Computed values

formula  space group  case  theory  remark  result
tetragonal (P42/nmc) HfO2 with La on 12.5% of the cation sites and compensating vacancies on 3.12% of the O sites, with the dopants filling adjacent cation planes in turn, normal to the polar phase's c axis  -  stress-free, Hf28La4O62 cell  DFT (r2SCAN)  not checked against measurements; the tetragonal cell is distorted, and is tetragonal only on average  shortest edge of the pseudocubic cell 5.133 Å; middle edge of the pseudocubic cell 5.182 Å; longest edge of the pseudocubic cell 5.205 Å
substitutional S on the Cu site at the coincidence-site interface of Al-terminated θ-CuAl$_2$(001) and O-terminated α-quartz SiO$_2$(0001)  -  1 solute per 1.08 nm², 3:5 surface unit cell match, twist angle 15°, SiO$_2$ strain 3.5% and -0.4%  DFT-PBEsol  not checked against measurements; an idealized interface, with no sites tried inside the SiO2; the partner has distorted; the solute relaxes over 1 Å off that site  segregation energy from its most stable form, off the lattice sites beside an empty Cu site, in bulk CuAl2 (negative if bound) (most stable site) -2.25 eV
reaction CoCp2(g) + 2 SiH3N(CH3)2(g) → CoSi2(s) + 2 CH3NCH2(g) + 5 C2H2(g) + 4 H2(g)  -  -  optB88-vdW//rev-vdW-DF2  this method missed its lab check, putting depositions too far uphill  electronic reaction energy 11.28 eV; reaction free energy with each gas at 1 bar (200 °C) 4.94 eV; reaction free energy with each gas at 1 bar (300 °C) 3.80 eV; reaction free energy with each gas at 1 bar (400 °C) 2.65 eV
Si$_3$H$_8$(ads) → SiH$_3$SiHSiH$_3$(ads) + H(ads) on C54 TiSi$_2$(111) (Si termination, CH$_3$CH(CH$_3$)O precoverage 4.4 nm⁻²)  -  1.36 nm² surface supercell  rev-vdW-DF2  the layer has a lower arrangement that the search missed; the surface itself rearranges; counts from the reactant's rearranged layer; the top may be too high, as its layer is in a higher form than the reactant's; the search may have missed a lower arrangement of the layer  Si-H distance in the transition state (breaking bond) 2.04 Å; magnitude of the transition state's imaginary frequency (rigid slab) 449 cm-1; net Bader charge on the adsorbate in the transition state -0.69 e; zero-point correction to the forward barrier -0.04 eV
polar orthorhombic (Pca21) ZrO2 with Mg on 6.25% of the cation sites and Ta on 12.5% of the cation sites  -  stress-free, one quasi-random Zr26Ta4Mg2O64 cell  r²SCAN+rVV10  not checked against measurements  lattice constant a 5.252 Å; lattice constant b 5.027 Å; lattice constant c 5.059 Å
surface reaction NH$_3$_ads → NH$_2$_ads + H_ads on Rh(211) with 5.6 × 10¹⁴ cm⁻² of preadsorbed Cl  -  1.07 nm² surface supercell  harmonic transition-state theory on optB88-vdW//rev-vdW-DF2  the same calculation in rev-vdW-DF2 missed its lab check on clean surfaces' barriers; the barrier may be too high, as the path starts above the reactants' lowest state; the layer rearranges into a higher form than its reference, and a lower one may exist  log10 of the forward rate constant in s⁻¹ (200 °C) -3.6; log10 of the forward rate constant in s⁻¹ (300 °C) -0.7; log10 of the forward rate constant in s⁻¹ (400 °C) 1.3; log10 of the backward rate constant in s⁻¹ (300 °C, per site at unit coverages) 4.6
bare Cu(111)  -  band of the rock of CH3 bonded to N (the 2nd highest in wavenumber of 3 such; one mode per cell) at the reacting site after the step SiMe3(NMe2) → SiMe3* + NMe2*, 0.9 nm² cell  DFT-PBEsol  such values missed their lab check in r2SCAN+rVV10; the product may have lower forms  harmonic wavenumber 1078 cm-1
transition state of the gas-phase ligand exchange PtH(CH3)(cod) + SiH4 → PtH2(cod) + SiH3CH3  -  singlet path, step 1 of 2; cod: 1,5-cyclooctadiene  ωB97X-D3(BJ)  -  Pt-C distance (bond that the reaction breaks) 2.14 Å; Pt-C Mayer bond order (bond that the reaction breaks) 0.82; Si-H distance (bond that the reaction breaks) 1.56 Å; Si-H Mayer bond order (bond that the reaction breaks) 0.74; Pt-H distance (bond that the reaction forms) 1.84 Å; Pt-H Mayer bond order (bond that the reaction forms) 0.20
Mg substituting for Mo at the coincidence interface of tetragonal MoSi$_2$(110) with Ti-terminated TiN(111)  -  1 solute per 0.71 nm², 4:9 surface unit cell match, twist angle 0.1°, TiN strain 0.9% and 0.6%  DFT-PBEsol  not checked against measurements; an idealized interface, with no sites tried inside the TiN  segregation energy from a substitutional site in bulk MoSi2 (negative if bound) (most stable site) -1.33 eV
NiSi2  Fm-3m  Cr on Ni's site  DFT (r2SCAN)  -  Bader charge of Cr 0.03 e; magnetic moment of Cr 0 μB; relaxation volume -2.8 Å³; shortest Cr-Si distance 2.32 Å
ruthenium monoaluminide (RuAl)  Pm$\bar{3}$m, no. 221  Ta diffusion by exchange with a vacancy, from substitutional Ta on the Ru sublattice plus an Ru vacancy, the most stable pair having Ta on an Al site  PBEsol on r²SCAN geometries  the same calculation in r2SCAN missed its lab check; an upper bound  activation energy of diffusion at a fixed vacancy concentration 2.13 eV
MgO  Fm-3m  Ga on Mg's site next to a vacancy of O, charge 0, spin 1/2, about C4v symmetry, nucleus: Mg with 6 O at 2.03 to 2.12 Å, 4.25 Å from the atom with the most spin, mean of 4 alike  DD-PBE0 on HSE06 geometries  the isotropic part lacks core polarization  isotropic ²⁵Mg hyperfine coupling a -2.58 MHz; axial ²⁵Mg hyperfine coupling b (A∥ = a + 2b) -0.20 MHz
bare Au(111)  -  ordered monolayer of the carboxylic acid C11H5F17O2 (R-COOH → RCOO* + ½ H2, R = 1H,1H,2H,2H-perfluorodecyl), 2.75 molecules per nm², 1 per cell  r²SCAN+rVV10 on rev-vdW-DF2 geometries  this kind of calculation missed its lab check; such changes were mostly too negative; without the herringbone reconstruction  change in work function on coating 0.31 eV
Zr-doped stepped Mo(321) (one dopant atom on the Mo site 2.3 Å below the surface)  -  -  BEEF-vdW on rescaled rev-vdW-DF2 geometries  the same calculation in rev-vdW-DF2 missed its lab check on pure metals; run without spin, though it may be magnetic  substitution energy (Zr taken from solid Zr, Mo returned to solid Mo) -0.17 eV; segregation energy (from the like site 4.0 Å deep, negative if this site is favored) 0.03 eV
atomic N adsorbed on chlorinated α-Al2O3(0001), with 5.1 terminal Cl and 5.1 bridging OH per nm²  -  coverage 0.73 per nm²  rev-vdW-DF2//r²SCAN+rVV10  not checked against measurements; at best metastable, as a reacted form is lower in r2SCAN+rVV10  adsorption energy (negative if bound) -0.11 eV; adsorption energy (against half a free N2 molecule) 5.05 eV
wurtzite ZnO  P63mc  Cu on Zn's site next to Mg on Zn's site, charge +1, spin 1, about C1 symmetry, nucleus: O with 1 Cu at 1.89 Å, 1 Mg at 1.97 Å and 2 Zn at 2.03 to 2.04 Å, 1.89 Å from the atom with the most spin  r²SCAN on HSE06 geometries  the sign means little, as η is near 1  quadrupole coupling eQVzz/h of ¹⁷O 3.11 MHz
fluorine-on-oxygen substitutional defect in Ga$_2$O$_3$ (amorphous)  -  E$_F$ = CBM, chemical-potential references ½F$_2$, ½O$_2$  HISS  a learned potential made the glass; not checked against measurements  standard deviation over sites of the formation energy (charge +1) 0.35 eV
the reaction Ru(acac)2(CO)2* + O* → Ru(CH3C(O)CHC(CH2)O)(acac)(CO)2* + OH* on Ru(10-15) precovered with 5.9 O per nm²  -  1.69 nm² cell, acac: acetylacetonate  r²SCAN+rVV10//rev-vdW-DF2  the same calculation in rev-vdW-DF2 missed its lab check on clean surfaces' barriers; the layer rearranges into a higher form than its reference, and a lower one may exist; the search may have missed a lower arrangement of the layer  activation barrier from the separately adsorbed reactants 1.57 eV
amorphous InGaZnO4  -  In atom (neighbours O at 2.08, 2.12, 2.23, 2.33 and 2.35 Å; nearest metal Ga at 2.83 Å; 3.31 Å from the defect) with the most spin in its sphere at an O vacancy holding one H (charge 0; as H on metal; the missing O was bonded to 1 In, 2 Ga and 1 Zn; nearest metals Ga at 1.8 Å, Zn at 2.1 Å, In at 2.3 Å, Ga at 2.4 Å and In at 3.3 Å)  LAK on r²SCAN geometries  not checked against measurements; a learned potential made the glass; it may ionize in a larger cell; the isotropic part lacks core polarization; this form is never the stable one in HSE06  isotropic ¹¹⁵In hyperfine coupling 3278 MHz; principal ¹¹⁵In hyperfine value (smallest in size) 3212 MHz; principal ¹¹⁵In hyperfine value (middle in size) 3214 MHz; principal ¹¹⁵In hyperfine value (largest in size) 3408 MHz
Al$_{0.67}$Sc$_{0.33}$N with 16.7% cation-site Y doping in the layered-hexagonal (h-BN-type) phase, layers held planar  -  wz (0001) in-plane lattice, ε$_∥$ = -1%, 1 SQS, Al$_{24}$Sc$_{16}$Y$_8$N$_{48}$  DFT (r2SCAN)  not checked against measurements  energy relative to the wurtzite film 239.1 meV per formula unit
W  Im-3m  ordered alloy with Zn on 1 of 16 W sites, neutral W15Zn cell of symmetry Pm-3m, in tension along [100], other stresses relaxed  DFT (r2SCAN)  not checked against measurements; earlier instabilities weren't tested  ideal tensile strength (first peak of the true stress) 25.6 GPa; engineering tensile strain at the peak stress 15 %; change in the ideal tensile strength from the pure host's -20.7 %
amorphous In-Ga-O with In:Ga = 2:1  -  In atom (bonded to 5 O; 2.82 Å from the defect) at an O vacancy (charge +2; the missing O was bonded to 4 In; nearest metals In at 2.3 Å, In at 2.4 Å, In at 2.5 Å, In at 2.8 Å and In at 3.0 Å)  LAK on r²SCAN geometries  such values missed their lab check, which had only other elements; a learned potential made the glass  quadrupole coupling C_Q of ¹¹⁵In 311 MHz
F-terminated rutile SnO$_2$(110) (terminal F: 4.7 nm⁻², bridging F: 4.7 nm⁻²)  -  surface Sn atom (bonded to 5 O, and to O of the adsorbate; 1.9 Å below the adsorbate-free surface's top heavy atom) beside reacted MoO2Cl2 (turned into Cl2FMoO2 (with F from the slab, on F and Sn)), adsorbate coverage of 0.78 per nm²  r²SCAN on r²SCAN+rVV10 geometries  other products may be lower  Bader charge of Sn (ground state) 2.58 e; Bader charge of Sn (with the core hole, counting its charge) 2.89 e
CH$_3$C(CH)N* → CH$_3$CN* + CH* on the Ni/Si-terminated NiSi(010) surface (b < a < c)  -  -  harmonic transition-state theory on rev-vdW-DF2  this method missed its lab check on barriers; the barrier may be too low, as DFT didn't follow the whole path  log10 of the forward rate constant in s⁻¹ (200 °C) 0.0; log10 of the forward rate constant in s⁻¹ (300 °C) 2.3; log10 of the forward rate constant in s⁻¹ (400 °C) 3.9; log10 of the backward rate constant in s⁻¹ (300 °C, per site at unit coverages) 1.6